First-principles data

We ran evGW@r2SCAN on LiHfPtGa (space group F-43m) and found that its computed min. direct gap is 2.662 eV. When Al3BN4 (space group P-43m) (at 3 GPa) is calculated with r2SCAN+D4, the computed min. direct gap is 3.987 eV. When Li2InGaSe4 (space group I-4) (+3% uniaxial strain along [001]) is calculated with DD-r2SCANH, the computed min. direct gap is 3.400 eV. We ran evGW@r2SCAN on Ge2BiSbSe5 (space group Cm) (+1% uniaxial strain along [100]) and found that its computed min. direct gap is 0.511 eV. When Cd3Hg2Se2Te3 (space group R3m) is calculated with r2SCAN+D3(BJ) (remark: doubtful: the gap is so narrow that the bands may be crossed or inverted), the computed min. direct gap is 0.097 eV. When RbScO2 (space group P4/nmm) (at 3 GPa) is calculated with DD-RSH-CAM, the computed min. direct gap is 7.185 eV. We ran DD-PBE0 on In4AlPAs4 (space group Imm2) (at 1.5 GPa) and found that its computed min. direct gap is 0.791 eV. We ran HSE06 on NaCaSeCl (space group R3m) and found that its computed min. direct gap is 3.717 eV. When Sn3Si2 (space group Imm2) is calculated with HISS (remark: doubtful), the computed min. direct gap is 0.402 eV. We ran evGW0@r2SCAN on hcp Ar (space group P63/mmc) (at 4 GPa) and found that its computed min. direct gap is 13.90 eV. In experiments on Ar (fcc, Fm-3m) at ambient pressure, the band gap is 14.2 eV. When ZrSe2I2 (space group C2/m) (+1% biaxial strain in the (001) plane) is calculated with HSE06+D3(BJ), the computed min. direct gap is 1.828 eV, the elastic strain energy is 1.421 meV/atom and the mean biaxial stress (tension positive) is 0.732 GPa. We ran r2SCAN+D3(BJ)-ATM on chalcopyrite LiInSe2 (space group I-42d) and found that its computed min. direct gap is 2.158 eV. In the lab, LiInSe2 (Pna21) shows a band gap of 2.86 eV.